Calculated properties

Q: What does r2SCAN give for Pr2NiIr (P21/m)?
A: The calculated density is 9.57 g/cm^3, the energy above the lowest-energy combination of other phases is 8 meV per atom and the N(EF) is 0.64 per eV per atom.

Task: estimate the r2SCAN+rVV10 result for Hf3Te (P4/nmm).
Answer: calculated density 11.56 g/cm^3, energy above the lowest-energy combination of other phases 57 meV per atom, cohesive energy per atom 6.03 eV per atom and N(EF) 0.86 per eV per atom

Q: What does r2SCAN give for Cu2Al2Se3S (C2)?
A: The calculated density is 4.50 g/cm^3, the energy above the lowest-energy combination of other phases is 4 meV per atom and the cohesive energy per atom is 3.99 eV per atom.

Q: What does r2SCAN give for V12FeGe3 (Pmmm)?
A: The calculated density is 7.03 g/cm^3, the energy above the lowest-energy combination of other phases is 7 meV per atom, the cohesive energy per atom is 4.83 eV per atom and the N(EF) is 0.99 per eV per atom.

Q: What does r2SCAN give for LuNiRu (Imma)?
A: The calculated density is 11.80 g/cm^3, the energy above the lowest-energy combination of other phases is 5 meV per atom, the cohesive energy per atom is 5.52 eV per atom and the N(EF) is 0.87 per eV per atom.

Q: What does r2SCAN give for KCu2TaSe4 (Ama2)?
A: The calculated density is 5.24 g/cm^3, the energy above the lowest-energy combination of other phases is -1 meV per atom and the cohesive energy per atom is 4.20 eV per atom.

Q: What does r2SCAN+rVV10 give for Cu2ZnIn2S5 (Cm)?
A: The calculated density is 4.69 g/cm^3, the energy above the lowest-energy combination of other phases is 12 meV per atom and the cohesive energy per atom is 3.75 eV per atom.

Q: What does r2SCAN give for Ti3NiN (Cmcm)?
A: The calculated density is 5.67 g/cm^3, the energy above the lowest-energy combination of other phases is 4 meV per atom, the cohesive energy per atom is 5.76 eV per atom and the N(EF) is 0.57 per eV per atom.